* C40 VSi2 (P6222), (11-20) surface, 9.8 Å film: rev-vdW-DF2 electron work function 4.53 eV; vs expt.: VSi2 (P6222): work function = 3.2 eV (298 K)
* Ag7In3 (C2/m), (100) surface, 14.6 Å film: HISS electron work function 4.22 eV